Calculations on a neutral In-on-Ga antisite (site 2 of 7) in InGa7As8 in Pm (32-atom cell, from the pure elements) with PET-MAD-S 1.6+D3(BJ) (machine-learned potential) yield a defect formation enthalpy ΔH_f of 0.25 eV. With GGA-PBEsol, we obtain for a neutral antimony-on-indium antisite (site 3 of 3) in ordered InAs0.4Sb0.6 in C2/m, no. 12 (vs. pure elements, 30 atoms/cell) a defect formation enthalpy ΔH_f of 0.12 eV. With PET-MAD-S 1.6 (machine-learned potential), we obtain for a neutral boron-site vacancy in YPdBC in P4/nmm, no. 129 (vs. pure elements, 32 atoms/cell) a defect formation enthalpy ΔH_f of 2.67 eV. Calculations on a neutral lanthanum-site vacancy (next to 3 As, 1 S and 2 Te) in La4As2TeS in Imma, no. 74 (vs. pure elements, 32 atoms/cell) with rMS-RPBEl (remark: doubtful: it includes the strain energy of another functional's geometry) yield a defect formation enthalpy ΔH_f of 3.03 eV. Calculations on a neutral Te vacancy in Ag3Te in C2/m (32-atom cell, Te-rich) with HSE (remark: doubtful: it includes the strain energy of another functional's geometry) yield a defect formation enthalpy ΔH_f of 0.69 eV. With GGA-PBEsol, we obtain for a neutral Cu-on-Se antisite in Sr2Cu2SSeF2 in P4mm (32-atom cell, from the pure elements) (remark: doubtful) a defect formation enthalpy ΔH_f of 3.83 eV. Calculations on a neutral aluminum-site vacancy (site 2 of 6) in Al6NP4As in Pm, no. 6 (vs. pure elements, 24 atoms/cell) with PET-OMAD-S+D3(BJ) (machine-learned potential) yield a defect formation enthalpy ΔH_f of 3.88 eV. With optB88-vdW, we obtain for a neutral lead-site vacancy (site 2 of 4) in Pb4Sn2S3Se3 in Pmm2, no. 25 (vs. pure elements, 24 atoms/cell) (remark: doubtful: it includes the strain energy of another functional's geometry) a defect formation enthalpy ΔH_f of 1.85 eV. With r²SCAN, we obtain for a neutral iodine-site vacancy (5-fold site) in Li2MgI4 in Cmmm, no. 65 (vs. pure elements, 42 atoms/cell) a defect formation enthalpy ΔH_f of 3.73 eV. Calculations on a neutral Y vacancy in AuCu3-type YTl3 in Pm-3m (32-atom cell, Tl-rich) with MACE-MPA-0 (machine-learned potential) yield a defect formation enthalpy ΔH_f of 0.88 eV. With HSE, we obtain for a neutral silver-site vacancy (next to 7 Ag and 6 Cu) in Ag5Cu6Al in Cm, no. 8 (vs. pure elements, 36 atoms/cell) (remark: doubtful: it includes the strain energy of another functional's geometry) a defect formation enthalpy ΔH_f of 0.98 eV. With PET-OMat-S (machine-learned potential), we obtain for a neutral nitrogen-site vacancy (next to 3 Ti and 3 V) in VTiCN in R3m, no. 160 (vs. pure elements, 32 atoms/cell) a defect formation enthalpy ΔH_f of 1.52 eV. With SCAN, we obtain for a neutral selenium-on-sulfur antisite in FeSeS in P21/c, no. 14 (vs. pure elements, 24 atoms/cell) (remark: doubtful: it includes the strain energy of another functional's geometry) a defect formation enthalpy ΔH_f of 0.47 eV. With GGA-PBEsol, we obtain for the neutral carbon interstitial in A15 Mo3Ge (32-atom supercell, Ge-rich conditions) a defect formation enthalpy ΔH_f of 4.09 eV. With rev-vdW-DF2, we obtain for a neutral B interstitial in Ti3Al in I4/mmm (36-atom cell, Ti-rich) (remark: doubtful: it includes the strain energy of another functional's geometry) a defect formation enthalpy ΔH_f of -0.10 eV. With GGA-PBEsol, we obtain for the neutral hydrogen interstitial in Ba2SrAg in R3m, no. 160 (vs. pure elements, 28 atoms/cell) a defect formation enthalpy ΔH_f of -0.88 eV.